baddeleyite-type hafnium dioxide, molybdenum interstitial defect, q = +2, S = 1, ~Ci / HSE06 (remark: the ground state is unsure) / net spin on all the Hf atoms: 0.03 electrons / net spin on all the Mo atoms: 1.56 electrons / net spin on all the O atoms: 0.41 electrons